DFT results

[HSE06 on r2SCAN geometries] GaAs (F-43m) with Hf on 6.25% of the Ga sites (1.4×10²¹ cm⁻³), periodic array of neutral dopants, at the undoped r2SCAN lattice, no spin-orbit coupling (remark: not checked against measurements): mean energy of the lowest majority-spin Hf d level in the conduction band (above the valence band edge) = 1.64 eV, bottom of the lowest majority-spin Hf d level in the conduction band (above the valence band edge) = 1.62 eV, top of the lowest majority-spin Hf d level in the conduction band (above the valence band edge) = 1.66 eV, filling of the lowest majority-spin Hf d level in the conduction band = 80 %, share on Hf of the lowest majority-spin Hf d level in the conduction band = 58 %